{"formula": "trigonal Sn₇Ge₃Pb₂", "sg": "P3m1", "xc": "PET-MAD-S 1.6 (machine-learned potential)", "formation energy [eV/atom]": 0.1}
{"formula": "orthorhombic LaSrPdAg", "sg": "Amm2", "xc": "r2SCAN", "formation energy [eV/atom]": -0.5}
{"formula": "HfTaN", "sg": "Pmn21", "xc": "PBEsol", "formation energy [eV/atom]": -1.2}
{"formula": "rhombohedral Al₇P₂As₃N₂", "sg": "R3m", "xc": "HSE06", "formation energy [eV/atom]": -0.6}
{"formula": "tetragonal GaTiO", "sg": "P4/nmm", "xc": "OFR2", "formation energy [eV/atom]": -1.2}
{"formula": "In2GaAlSb4", "sg": "R3m", "xc": "SevenNet-l3i5 (machine-learned potential)", "formation energy [eV/atom]": -0.1}
{"formula": "cubic MgRuNiAl", "sg": "F4̄3m", "xc": "LDA", "formation energy [eV/atom]": -0.4}
{"formula": "trigonal In₃P₂As", "sg": "P3m1", "xc": "PET-OMAD-S (machine-learned potential)", "formation energy [eV/atom]": -0.2}
{"formula": "Na3LuF6", "sg": "R3", "xc": "PET-MAD-S 1.6+D3(BJ) (machine-learned potential)", "formation energy [eV/atom]": -3.6}
{"formula": "Zr6Zn4InSn", "sg": "I4/mmm", "xc": "PBEsol", "formation energy [eV/atom]": -0.3}
{"formula": "trigonal HgZn₇Te₈", "sg": "P3m1", "xc": "r²SCAN+D4", "remark": "doubtful: it includes the strain energy of another functional's geometry", "formation energy [eV/atom]": -0.5}
{"formula": "rhombohedral InSbNAs", "sg": "R3m", "xc": "LDA", "formation energy [eV/atom]": 0.3}
{"formula": "tetragonal LaInAl₃", "sg": "I4mm", "xc": "PET-MAD-S 1.6 (machine-learned potential)", "formation energy [eV/atom]": -0.4}
{"formula": "trigonal Y₂Pt₃NiAl₂", "sg": "P3m1", "xc": "HSE06", "remark": "doubtful: it includes the strain energy of another functional's geometry", "formation energy [eV/atom]": -1.2}
{"formula": "GaAl2B2P5", "sg": "R3m", "xc": "PET-MAD-S 1.6 (machine-learned potential)", "formation energy [eV/atom]": -0.4}
{"formula": "Ca3CdO4", "sg": "Cmmm", "xc": "r2SCAN", "formation energy [eV/atom]": -2.7}
{"formula": "monoclinic Zr₄Te₃Se₅", "sg": "Cm", "xc": "optB88-vdW", "remark": "doubtful: it includes the strain energy of another functional's geometry", "formation energy [eV/atom]": -1.2}
{"formula": "tetragonal Cs₂AsBr₅", "sg": "I4mm", "xc": "PBEsol", "formation energy [eV/atom]": -1.3}
{"formula": "orthorhombic CsInBr₃", "sg": "Imm2", "xc": "optB86b-vdW", "remark": "doubtful: it includes the strain energy of another functional's geometry", "formation energy [eV/atom]": -1.5}
{"formula": "orthorhombic PtNO₂F₆", "sg": "Cmmm", "xc": "r2SCAN", "remark": "doubtful: it includes the strain energy of another functional's geometry", "formation energy [eV/atom]": -1.1}
{"formula": "monoclinic SnSiGe₃", "sg": "C2/m", "xc": "HSE06", "formation energy [eV/atom]": 0.1}
{"formula": "ZrMoS4", "sg": "Pm", "xc": "rVV10", "formation energy [eV/atom]": -1.1}
{"formula": "tetragonal Ba₂Mg₂As₂O", "sg": "I4/mmm", "xc": "PBEsol", "formation energy [eV/atom]": -1.5}
{"formula": "LaMgAsO", "sg": "P4/nmm", "xc": "r2SCAN", "formation energy [eV/atom]": -2.3}
{"formula": "cubic Pt₇Sb", "sg": "Fm3̄m", "xc": "HSE06", "formation energy [eV/atom]": -0.2}
{"formula": "cubic TiIrZnCu", "sg": "F4̄3m", "xc": "rMS-RPBEl", "formation energy [eV/atom]": -0.3}
{"formula": "Nb3W3AlSn", "sg": "R3", "xc": "optB86b-vdW", "formation energy [eV/atom]": 0.0}
{"formula": "CaLa2TiO6", "sg": "R-3", "xc": "HSE06", "formation energy [eV/atom]": -3.4}
{"formula": "monoclinic BaKAuF₆", "sg": "C2", "xc": "PBEsol", "remark": "doubtful: it relaxed to a cell whose proportions differ from the given one's by over 8%", "formation energy [eV/atom]": -2.3}
{"formula": "NbTa2Mo", "sg": "Fm-3m", "xc": "PET-MAD-S 1.6 (machine-learned potential)", "formation energy [eV/atom]": -0.1}
{"formula": "trigonal Cd₃Zn₃S₂Se₄", "sg": "P3m1", "xc": "PBEsol", "formation energy [eV/atom]": -0.6}
{"formula": "monoclinic Na₂CdSiS₃Te", "sg": "Cm", "xc": "LDA", "remark": "doubtful: it includes the strain energy of another functional's geometry", "formation energy [eV/atom]": -0.8}